Compound, Space group, Theory, Result
YNi4Au, F-43m, r2SCAN, orbital-resolved DOS at E_F for Y 4d (eV⁻¹ per Y atom) 0.46; orbital-resolved DOS at E_F for Ni 3d (eV⁻¹ per Ni atom) 0.98; orbital-resolved DOS at E_F for Au 5d (eV⁻¹ per Au atom) 0.084
cubic HfRuRhIn, F-43m, r2SCAN, volume 16.5 Å³/atom
Au2Al2Sn, I4/mmm, r2SCAN, n(Au 5d) per atom summed over filled states 9.6; centre of gravity of the occupied Au 5d states with respect to the Fermi energy -5.73 eV; n(Al 3p) per atom summed over filled states 2.2; centre of gravity of the occupied Al 3p states with respect to the Fermi energy -4.66 eV; n(Sn 5s) per atom summed over filled states 1.8; centre of gravity of the occupied Sn 5s states with respect to the Fermi energy -6.34 eV
CoPtGe2, Pmc21, r2SCAN, C_abs/V of a small sphere in water (400–700 nm) 11 μm²/μm³; C_abs/V of a small sphere in water (700–1350 nm) 3.0 μm²/μm³